First-principles data

Formula  Symmetry  Method  Remark  ΔH_mix relative to LaGa2Ge2 (P-3m1) and LaGa2Si2 (P-3m1) [meV atom⁻¹]
Ga6La3SiGe5  R3  r2SCAN+D3(BJ)+SOC  doubtful: it includes the strain energy of another functional's geometry  -0.376